InCoTeO6 in P312 was studied in r2SCAN+U, where its Te 5s PDOS per atom integrated over occupied states equals 0.7, its tellurium 5s band centre (filled states only, valence band top at zero) equals -9.72 eV, its Te 5p PDOS per atom integrated over occupied states equals 1.2, its tellurium 5p band centre (filled states only, valence band top at zero) equals -5.77 eV, its O 2p PDOS per atom integrated over occupied states equals 5.0 and its oxygen 2p band centre (filled states only, valence band top at zero) equals -3.05 eV. Within DFT (r2SCAN), Rh2LaSb2 in P4/nmm is found to have a volume of 22 Å³ per atom. Within DFT (r2SCAN), LiGeVO5 in P2_1/m is found to have a conduction-band effective mass along b of 2.2 mₑ, an effective electron mass along c* of 9.6 mₑ and an electron effective mass along a of 23 mₑ. Within DFT (r2SCAN), MgTeO4 in Pnc2 is found to have an elastic stiffness constant C11 of 265 GPa, an elastic stiffness constant C12 of 82.3 GPa, an elastic stiffness constant C13 of 60.5 GPa, an elastic stiffness constant C22 of 238 GPa, an elastic stiffness constant C23 of 130 GPa and an elastic stiffness constant C33 of 295 GPa. Within r2SCAN+rVV10, PuPbK2Se4 in P2/m is found to have a conduction-band effective mass along b of 3.0 mₑ and an effective electron mass in the c direction of 15 mₑ. MgMoF6 in P-31c was studied in r2SCAN+U, where its enthalpy of formation equals -3.2 eV atom⁻¹. Within DFT (r2SCAN), Au2NiLa8 in C2/m is found to have an unscreened Drude plasma frequency ħω_p of 2.39 eV, a minimum unscreened ħω_p over polarizations of 2.12 eV, a lowest plasmon excitation energy of 10.92 eV, a −ε′/ε″ (633 nm) of 0.45, a solar absorptance α_s (opaque) of 34 % and a light transmittance τ_v of a 10 nm layer of 21 %. Mn6La4O19 in I23 was studied in r2SCAN+U, where its shortest Mn–O bond length equals 1.88 Å and its shortest La–O bond length equals 2.50 Å. Cr2TaSi6 in C222 was studied in DFT (r2SCAN) (remark: metallic, and in good metals electrons carry most of the heat), where its B/G equals 1.20, its longitudinal elastic wave velocity (v_l) equals 7.78 km/s, its sound velocity v_T (shear mode) equals 4.89 km/s, its mean sound speed equals 5.39 km/s, its Debye temp. equals 687 K and its minimum lattice thermal conductivity κ_min equals 1.8 W m-1 K-1. RuNa3KO5 in C2/m was studied in DFT (r2SCAN), where its ΔE_hull equals 0.0 meV per atom, its cohesive energy per atom equals 4.00 eV atom⁻¹ and its density equals 3.33 g/cm³. RaLaCl4 in C2/c was studied in r2SCAN+rVV10, where its C_abs/V of a small sphere in water (400–700 nm) equals 12 μm²/μm³ and its C_abs/V of a small sphere in water (700–1350 nm) equals 6.9 μm²/μm³. Within r2SCAN+rVV10, AuCuRb2Br6 in I4/mmm is found to have a mean Rb Bader volume of 29.8 Å^3, a mean Cu Bader volume of 12.5 Å^3, a mean Au Bader volume of 20.2 Å^3 and a mean Br Bader volume of 34.9 Å^3.